| compound | space group | method | states at the Fermi level [per eV per atom] |
|---|---|---|---|
| rhombohedral Sc4CuAu2Zn | #166 | r²SCAN | 0.60 |
| orthorhombic RuZn5 | #65 | r²SCAN | 0.34 |
| V3CrGa2N2 | P3m1 | r²SCAN | 0.52 |
| Sr3Mg2Sb4 | C2/m | r²SCAN+rVV10 | 0.11 |
| monoclinic Y8IrCu2 | #12 | r²SCAN | 0.66 |
| orthorhombic Sc2Fe3Ga4 | #69 | r²SCAN | 0.53 |
| tetragonal BaMgAu2In | #119 | r²SCAN | 0.55 |
| monoclinic AuGeTe3 | #12 | r²SCAN+rVV10 | 0.28 |
| Ba6PdAs2N | P21/c | r²SCAN+rVV10 | 0.082 |
| tetragonal Rb5RuO4 | #129 | r²SCAN+rVV10 | 0.57 |
| Sr2Ni4AlGe3 | P-4m2 | r²SCAN | 0.65 |
| In2TiTa2S6 | C2/m | r²SCAN | 0.34 |
| hexagonal Sc3ZnC2 | #194 | r²SCAN | 0.58 |
| SrCa4Zn2 | P21/m | r²SCAN | 0.76 |
| MnCr2GeTe6 | R3 | r²SCAN+rVV10 | 0.29 |
| orthorhombic La3Ni4Sn4 | #71 | r²SCAN | 0.74 |
| tetragonal Mg2CuZn | #123 | r²SCAN | 0.27 |
| monoclinic Y7Co3 | #4 | r²SCAN | 0.72 |
| tetragonal AcRuSiH | #129 | r²SCAN | 0.26 |
| tetragonal LaSc2Pd2 | #139 | r²SCAN | 1.29 |
| Ca2NiIr3Ga4 | P-4m2 | r²SCAN | 0.34 |
| Zr3NiS | Pnma | r²SCAN | 0.74 |
| hexagonal Li2Sb | #190 | r²SCAN | 0.16 |
| tetragonal Hf4NiPt | #97 | r²SCAN | 0.75 |
| rhombohedral In3(BF4)2 | #166 | r²SCAN | 0.15 |
| TiAuZnAl | Pmmm | r²SCAN | 0.47 |
| hexagonal UPdGa | #189 | r²SCAN | 0.99 |
| tetragonal MgZr12Al3 | #123 | r²SCAN | 0.83 |
| ScP2S6 | R3 | r²SCAN+rVV10 | 0.53 |
| Ca7Ge3N2 | Cmmm | r²SCAN | 0.16 |
| tetragonal ordered Mg0.5Zn2.5Zr2 | #123 | r²SCAN | 0.36 |
| orthorhombic TaW2 | #69 | r²SCAN | 0.41 |